Computed values

Compound  Space group  System  Theory  Result
Pt₅Yb  P6/mmm, hexagonal  +2.4% uniaxial strain parallel to [0001]  DFT (r2SCAN)  a-axis lattice constant 5.282 Å; c lattice constant 4.497 Å; density ρ 17.55 g cm⁻³; mean distance to the closest neighbouring atom 2.734 Å; minimum first-shell distance around Pt 2.641 Å; longest Pt–X distance (X = first-shell neighbor) 2.717 Å
Pt₂Ge₂TeSe  P2₁, monoclinic  -  DFT (r2SCAN)  a-axis lattice constant 6.183 Å; cell length b 6.188 Å; c lattice constant 6.186 Å; density ρ 10.41 g cm⁻³; mean distance to the closest neighbouring atom 2.521 Å; lattice parameter β (conventional cell) 90.79 deg
Au2Si  Fm-3m  -  DFT (r2SCAN)  a-axis lattice constant 5.984 Å; density ρ 13.08 g cm⁻³; mean distance to the closest neighbouring atom 2.591 Å
Sn₂VHfS₈  P3m1, trigonal  ferromagnetic order  rVV10  a-axis lattice constant 3.636 Å; c lattice constant 23.14 Å; density ρ 4.533 g cm⁻³; mean distance to the closest neighbouring atom 2.553 Å
SnZnCl₆  R3̄, rhombohedral  -  hybrid DFT (HSE06)  a-axis lattice constant 6.232 Å; c lattice constant 16.84 Å; density ρ 3.490 g cm⁻³; mean distance to the closest neighbouring atom 2.458 Å; minimum first-shell distance around Sn 2.454 Å; longest Sn–X distance (X = first-shell neighbor) 2.454 Å
Mo2Re2S3Te5  P3m1  at 1.5 GPa  r²SCAN+rVV10  a-axis lattice constant 3.398 Å; c lattice constant 26.12 Å; density ρ 8.257 g cm⁻³; mean distance to the closest neighbouring atom 2.578 Å; minimum first-shell distance around Te 2.678 Å; longest Te–X distance (X = first-shell neighbor) 2.710 Å
Ta₃NaK₂O₉  P3̄m1, trigonal  biaxially strained by -1.6% in the (0001) plane  hybrid DFT (HSE06)  a-axis lattice constant 5.529 Å; c lattice constant 6.973 Å; density ρ 7.088 g cm⁻³; mean distance to the closest neighbouring atom 2.132 Å; minimum first-shell distance around Ta 1.971 Å; longest Ta–X distance (X = first-shell neighbor) 1.976 Å
Y₃La₅Sb₈  R3̄m, rhombohedral  biaxially strained by +0.75% in the (0001) plane  DFT (r2SCAN)  a-axis lattice constant 9.169 Å; c lattice constant 22.11 Å; density ρ 5.989 g cm⁻³; mean distance to the closest neighbouring atom 3.198 Å; minimum first-shell distance around La 3.225 Å; longest La–X distance (X = first-shell neighbor) 3.281 Å
InB₃P₃As  Cm, monoclinic  at 6 GPa  DFT (r2SCAN)  a-axis lattice constant 12.82 Å; cell length b 3.384 Å; c lattice constant 6.023 Å; density ρ 4.455 g cm⁻³; mean distance to the closest neighbouring atom 2.042 Å; minimum first-shell distance around B 1.934 Å
Pt₂La₈Se₂TeS₃  C2/m, monoclinic  -  DFT (r2SCAN)  a-axis lattice constant 14.99 Å; cell length b 8.471 Å; c lattice constant 8.639 Å; density ρ 6.940 g cm⁻³; mean distance to the closest neighbouring atom 2.968 Å; lattice parameter β (conventional cell) 124.8 deg
ZrSnS2Se2  Cm  -  DFT (r2SCAN)  a-axis lattice constant 13.14 Å; cell length b 7.562 Å; c lattice constant 7.509 Å; density ρ 4.670 g cm⁻³; mean distance to the closest neighbouring atom 2.592 Å; lattice parameter β (conventional cell) 124.5 deg
AlFeMn  I4mm, tetragonal  -  DFT-PBEsol  a-axis lattice constant 2.654 Å; c lattice constant 9.490 Å; density ρ 6.844 g cm⁻³; mean distance to the closest neighbouring atom 2.391 Å